Task: estimate the B3LYP-D4/C-PCM result for F⁻-induced Si–N bond scission in the SiCN model cluster Si(CH3)3-NHSiH3 in water (3 extra explicit H2O, [etchant] = 1 M, direct route, no adduct) (remark: this method missed its lab check; ωB97M-V's Si-N barriers are far below those from measured etch rates).
Answer: ΔG at 25 °C from the lower to the upper of the two points defining the ωB97M-V barrier 122.4 kJ/mol

Task: estimate the B3LYP-D4/C-PCM result for the aqueous cleavage of the Zr-N bond of Zr(OH)3-NHZr(OH)3 (a cluster model of the oxidised surface of a nitride of Zr) by H2O2 (keeping its O-O bond) (3 further explicit waters, etchant at 1 mol/L, a path on which the metal first binds the new group) (remark: this method missed its lab check; the metal has fewer neighbors than in many solids, so may react far more easily than its film; the metal may hold too few waters; ωB97M-V's barriers on metals are below measured ones; forms with a further bridge, which can be much lower, were left out).
Answer: ΔG at 25 °C from the lower to the upper of the two points defining the ωB97M-V barrier 38.5 kJ/mol